When a neutral silver-on-antimony antisite (AgSb) in Ag₂SnSbTe₄ (space group P2/m) (relative to the pure elements, supercell of 32 atoms) is calculated with PET-MAD-S 1.6 (machine-learned potential), the formation energy is 0.38 eV.
When iridium at the hafnium position (IrHf) in 1T-HfS₂ (substituted fraction x = 1/9) is calculated with HSE, the calculated widest gap near the Fermi level is 1.753 eV, the calculated gap between filled and empty levels is 0.000 eV, the net spin moment of the cell is 1 μB and the largest spin moment on one atom is 0.341 μB. Measurements on undoped HfS2 (P-3m1) find a band gap of 2.0 eV (indirect).
We ran r²SCAN on Ti₄VIr₃ (space group I4/mmm) and found that its lattice constant a is 4.355 Å, its lattice constant c is 12.37 Å, its density is 11.60 g/cm³, its mean distance to the nearest neighbour is 2.657 Å and its shortest distance between two atoms is 2.646 Å.
When Lu substituting for Nb in fergusonite LaNbO4 (space group C2/c) (1 in 4) is calculated with PBEsol+SOC, the net spin moment of the cell is 1.978 μB, the largest spin moment on one atom is 0.490 μB and the largest orbital moment on one atom, in size is 0.041 μB.
We ran r²SCAN on chlorine at the sulfur position (ClS) (site 2 of 10) in CuZn₃InS₅ (space group P1) (10% Cl doping) (remark: doubtful: the moment doesn't fit the electron count, so bands are partly filled on this k-mesh) and found that its net spin moment of the cell is 0.889 μB and its largest spin moment on one atom is 0.221 μB.
We ran rVV10 on niobium at the manganese position (NbMn) in MnTe₂ (space group Cmcm) (substituted fraction x = 1/8) and found that its substitution energy is -0.30 eV.
When PdNiCuIn₂ (space group P3m1) is calculated with GGA-PBEsol, the lowest optical phonon at the zone centre (negative if imaginary) is 70.57 cm⁻¹.
We ran vdW-DF-C09 on a neutral Zr interstitial in ZrNiSi (space group Imm2) (24-atom cell, from the pure elements) (remark: doubtful: it includes the strain energy of another functional's geometry) and found that its formation energy is 3.75 eV.
We ran MACE-MPA-0 (machine-learned potential) on Ni₂Ge₃O₈ (space group C2/m) (remark: without LO-TO splitting) and found that its highest zone-center phonon is 690 cm⁻¹.
We ran r²SCAN on Hf₂Pt₃ (space group Fmmm) and found that its volume is 17.5 Å³ per atom.
We ran HSE06+D3(BJ) on a 2D sheet of Na₂ZrCl₆ (space group R-3) (1L nanosheet) (remark: doubtful) and found that its hole mass (harmonic mean over directions) is 5.742 m_e.
When nickel at the iron position (NiFe) in cubic perovskite SrFeO₃ (space group Pm-3m) (substituted fraction x = 1/8) is calculated with GGA-PBEsol, the density of states within about 0.4 eV of the Fermi level is 0.229 states/eV per atom, the spin polarisation near the Fermi level is -26.70 %, the net spin moment of the cell is 25.52 μB and the largest spin moment on one atom is 2.724 μB.
We ran LDA on the (010) face of Ti₃Se (space group Cmcm) (d_slab = 14.1 Å) and found that its work function is 4.06 eV.
We ran HSE on the (100) face of Ti₄MoIr₃ (space group I4/mmm) (d_slab = 10.9 Å) and found that its density of states within about 0.2 eV of the Fermi level is 0.401 states/eV per atom.
When CaMgAu₄In₂ (space group R-3m) is calculated with r2SCAN+SOC (remark: doubtful: it includes the strain energy of another functional's geometry), the formation energy is -0.53 eV per atom.
We ran BLYP on the (11-20) face of IrCo₄Ni₃ (space group P3m1) (d_slab = 5.1 Å) and found that its work function is 4.07 eV.